First-principles data

rev-vdW-DF2//r2SCAN+rVV10 predicts that AlMe3 adsorbed on aminated monoclinic HfO2(001), with 3.8 bridging NH2 and 3.8 bridging OH per nm² (coverage 0.95 per nm², intact) (remark: not checked against measurements; the surface is metastable, as it has a lower form) has an E(adsorbate/surface) − E(surface) − ½E(Al2Me6) of -0.86 eV.
HSE06 on r2SCAN geometries gives an O atom (bonded to 2 In and 2 Zn at 1.87 to 2.26 Å) in amorphous InGaZnO4 (defect-free, quenched sample 8) (remark: such values missed their lab check; a learned potential made the glass) a C_Q(¹⁷O) of -1.08 MHz.
r²SCAN predicts that Cl migration by the interstitial mechanism in CoAl [Pm-3m] (at the highest saddle for diffusion in three dimensions, Cl next to 2 Co and 3 Al) (remark: run without spin, though r2SCAN would give the crystal moments; rough, from a coarse k-mesh) has a relaxation volume of 25.7 Å3.
HSE06+D3(BJ)//r2SCAN+rVV10 gives the Ir_2 cluster on H-terminated 4H-SiC(0001) (one H per top-layer Si atom) (lowest form found, including any reaction with the surface) (remark: the same calculation in r2SCAN+rVV10 missed its lab check; it reacts with the surface, and a lower structure may well be missing) an energy per atom to break the cluster up completely into isolated adatoms on the surface of 0.60 eV and an Eb = (E_slab + n E_atom − E_cluster/slab)/n of 5.20 eV.
r²SCAN gives S substituting for Al at the coincidence interface of Al3Sc(111) with Ru(0001) (one solute atom per 0.87 nm², matched at 3:13 surface cells, rotated by 16.1°, Ru strained by 2.7% and 2.7%) (remark: not checked against measurements; an idealized interface, with no sites tried inside the Ru; the two sides sheared, so it depends on the coverage; the conductor would break within itself first) a free-surface segregation energy from a substitutional site in bulk Al3Sc (negative if bound), solute on the Al3Sc fracture surface of -1.90 eV.
LDA on r2SCAN+rVV10 geometries predicts that a shorted metal-ferroelectric-metal structure of Pca2_1 Hf0.5Zr0.5O2(001) with Mo(110) as top and bottom electrodes (8 cation planes thick, ordered alloy, bcc Mo strained to fit the film, abrupt single-domain model, polarization counted from cubic fluorite) (remark: the same calculation in r2SCAN+rVV10 missed its lab check; includes any change in the interface's bonding) has an electron barrier change ΔΦn upon polarization switching (away from the electrode minus toward it) of 0.21 eV.
B2GP-PLYP-D3(BJ)//ωB97X-D3(BJ) predicts that the gas-phase dissociative ionization e⁻ + Ir(O)H → IrH⁺ + O + 2 e⁻ (remark: not checked against measurements) has an Eth (thermochemical, 0 K) of 13.67 eV.
HSE predicts that a pair made of Mg substituting for Si and an O vacancy defect in α-quartz silica (charge -1, spin 1/2, about C1 symmetry, nucleus: O with 1 Si at 1.56 Å and 1 Mg at 1.84 Å, 3.38 Å from the atom with the most spin) has an integrated p spin density inside the atomic PAW sphere of 0.014 electrons.
scalar-relativistic LDA predicts that an isolated neutral K–Au atom pair (lowest electronic state found, relative to the separate atoms) (remark: not checked against measurements) has a pair interaction energy at an interatomic distance of 1.3 Å of 40.09 eV, a pair interaction energy at an interatomic distance of 1.4 Å of 25.52 eV, a pair interaction energy at an interatomic distance of 1.5 Å of 15.95 eV, a pair interaction energy at an interatomic distance of 1.6 Å of 9.652 eV, a pair interaction energy at an interatomic distance of 1.8 Å of 2.670 eV and a pair interaction energy at an interatomic distance of 2 Å of -0.557 eV.
r2SCAN + dilute-defect thermodynamics gives interstitial Si in RhSi [P213] (remark: not checked against measurements; a host atom left its site as it relaxed; may not be converged with the cell's size) an effective E_f of the defect in stoichiometric material at low T of 4.92 eV.
ωB97X-D3(BJ) gives the transition state for gas-phase ligand exchange between TiI4 and BCl3 to give TiClI3 and BCl2I (singlet path, step 1 of 2) a d(B–I) for the bond formed by the reaction of 2.68 angstrom and a boron-iodine bond order from Mayer analysis for the bond that the reaction forms of 0.39.
rev-vdW-DF2 on r2SCAN+rVV10 geometries gives the reaction Si-O + H2 → Si-H + H-O of one molecule with one Si-O bond in porous organosilicate glass (SiCOH) with two methyl groups to three Si (modelled as Si27C18O45H54) (at one 1.63 Å bond picked as typical, with the attacked Si bonded to 3 O and 1 C, and the leaving O to 2 Si at an angle of 133° to the bond) (remark: not checked against measurements; the glass is a bond-switching model) a relative energy ΔE of the reactant complex (free gas + empty glass = 0) of -0.09 eV.
HSE06 on r2SCAN geometries predicts that the coherent twin boundary with (111) as the twin plane in beryllium selenide [F-43m] (a rotation twin) has an electron potential energy discontinuity at the fault, positive if higher on the cation-face side of -0.004 eV.
r2SCAN+rVV10 gives a Sn atom (bonded to 4 N) of gaseous tetrakis(ethylmethylamido)tin (Sn(NEtMe)4) (isolated molecule) a min. Sn-N bond distance of 2.02 angstrom and a longest Sn-N bond distance of 2.06 angstrom.
r2SCAN+rVV10 gives the reaction Si-Si + HCl → Si-Cl + H-Si of one molecule with one Si-Si bond in hydrogenated amorphous silicon carbide (a-SiC:H, 42 at.% H, Si40C44H60 cell) (at one 2.39 Å bond picked as typical, with the attacked Si bonded to 2 C and 2 Si, and the leaving Si to 1 H, 2 C and 1 Si at angles of 98°, 116° and 116° to the bond) (remark: the glass is a bond-switching model) a ZPE correction to the energy of the reactant complex (relative to the isolated molecule and pristine glass) of 0.05 eV, a change in zero-point energy from the isolated gas molecule and empty glass to the transition state of -0.03 eV and a zero-point energy correction to the reaction energy (relative to the free gas and the empty glass) of 0.10 eV.
r2SCAN-D4//ωB97X-D3(BJ) gives gaseous CCl3O (name: trichloromethoxy radical) (remark: this method's mean absolute error is over its lab check's limit) an EA_adiab of 4.81 eV.
r2SCAN-D4//ωB97X-D3(BJ) predicts that the gas-phase dissociative ionization e⁻ + Hf(NMe2)2(NEtMe) → Hf(NMe2)(NEtMe)⁺ (rearranged) + NMe2 + 2 e⁻ (remark: not checked against measurements) has an Eth (thermochemical, 0 K) of 9.12 eV.
r2SCAN+rVV10//rev-vdW-DF2 predicts that the reaction SiHOH* → OH* + SiH* on Ru(10-15) (remark: not checked against measurements) has a ΔEr (each adsorbed species calculated separately) of -0.81 eV.
binary-encounter-Bethe (BEB) theory on Hartree-Fock orbitals with an ωB97M-V threshold gives gaseous HNEt2 (name: diethylamine) (remark: not checked against measurements) a total electron-impact ionization cross section at 70 eV of 13.3 Å², a total electron-impact ionization cross section at 100 eV of 13.0 Å², a total electron-impact ionization cross section at 200 eV of 10.4 Å², a total electron-impact ionization cross section at 500 eV of 6.10 Å² and a total electron-impact ionization cross section at 1000 eV of 3.70 Å².
HSE gives diffusion of interstitial F in zircon (ZrSiO4) (path: the lowest for long-range travel along one line, charge -1) (remark: a rival form or path lies close; not checked against measurements) a migration volume (positive if pressure raises the barrier) of -0.5 Å3, a rate of change of the diffusion barrier with equibiaxial tensile strain in the (001) plane of 47 meV/%, a (∂Em/∂ε)_min over orientations, uniaxial stress along [100], tension positive of 0 meV/% and an upper limit over orientations of the slope of hopping barrier versus tensile strain, uniaxial loading along [100] of 45 meV/%.
rev-vdW-DF2 on r2SCAN+rVV10 geometries gives one H2 molecule in amorphous TiO2 (at one cell's lowest site, centred 2.29 Å from the nearest atom of the undisturbed glass, closest contact H to O 2.23 Å) (remark: not checked against measurements; a learned potential made the glass) an energy of solution from the gas phase (negative if energetically favourable) of 0.24 eV.
ωB97M-V//ωB97X-D3(BJ) gives the gas-phase DI channel e⁻ + CHClBrI → 2e⁻ + CClBrI⁺ + H an Eth (thermochemical, 0 K) of 11.66 eV.
harmonic transition-state theory on r2SCAN+rVV10//rev-vdW-DF2 predicts that CH2CHCH* dissociation to CHCHCH* + H* on the NiAl(110) surface exposing both Al and Ni (remark: the same calculation in rev-vdW-DF2 missed its lab check on barriers) has a log10 k_fwd (s⁻¹) at 200 °C of 7.2, a log10 k_fwd (s⁻¹) at 300 °C of 8.3, a log10 k_fwd (s⁻¹) at 400 °C of 9.1 and a log10 of the backward rate constant in site⁻¹ s⁻¹ at 300 °C and unit coverages of 6.5.
r2SCAN-D4//ωB97X-D3(BJ) predicts that the gas-phase dissociation n-C3F7OCF=CF2 → CF2CFOCF2CF2 + CF3 (parent molecule: perfluoro(propyl vinyl ether)) (remark: not checked against measurements) has a D_0 of 3.59 eV.